{"compound": "(213)-oriented RuBe3 surface", "space_group": "I4/mmm, #139", "method": "r²SCAN", "surface energy [J/m²]": 2.5}
{"compound": "NiSbS", "space_group": "P213", "method": "r²SCAN", "bulk modulus [GPa]": 102}
{"compound": "Ho2Rh3In", "space_group": "R-3m", "method": "r²SCAN", "root-mean-square Fermi velocity [10⁵ m/s]": 4.57, "plasma frequency along a [eV]": 3.21, "plasma frequency along b [eV]": 3.21, "plasma frequency along c [eV]": 4.90}
{"compound": "Zn2Sn2BiP3", "space_group": "C2, #5", "method": "r²SCAN", "electronic permittivity by r2SCAN": 14.05}
{"compound": "Li3Ni5O10", "space_group": "P1, #1", "method": "r²SCAN+U+rVV10", "magnetic moment [μB per atom]": 0.0}
{"compound": "Co4In13", "space_group": "C2/m, #12", "method": "r²SCAN", "shear modulus [GPa]": 19, "Young's modulus [GPa]": 51}
{"compound": "Mg3Ag4Sn", "space_group": "P4/mmm", "method": "r²SCAN", "bulk modulus [GPa]": 73}
{"compound": "Er2Ni3Si5", "space_group": "Ibam, #72", "method": "r²SCAN", "volume [Å³ per atom]": 15}